{"compound": "the reaction NiCp(NO)* → Ni(NO)* + (Cp)* on Ni/Si-terminated NiSi(111) precovered with 5.2 CH3 per nm²", "system": "1.16 nm² cell", "method": "rev-vdW-DF2", "remark": "the layer rearranges into a higher form than its reference, and a lower one may exist; a lower path may have been missed", "Ni-C bond length in the transition state (breaking bond) [angstrom]": 2.45, "ν‡ (magnitude of the imaginary frequency, fixed slab) [cm-1]": 66, "net Bader charge on the adsorbate in the activated complex [e]": -0.67, "ZPE correction to the forward barrier [eV]": -0.06}
{"compound": "the reaction Ni(CH2CHCH2)(Cp)* → Ni(Cp)* + CH2CHCH2* on Al/Ni-terminated NiAl(110) precovered with 10.7 H per nm²", "system": "0.94 nm² cell", "method": "rev-vdW-DF2", "remark": "DFT didn't follow the whole path", "Ni-C bond length in the transition state (breaking bond) [angstrom]": 1.96, "ν‡ (magnitude of the imaginary frequency, fixed slab) [cm-1]": 40, "net Bader charge on the adsorbate in the activated complex [e]": 0.14, "ZPE correction to the forward barrier [eV]": -0.03}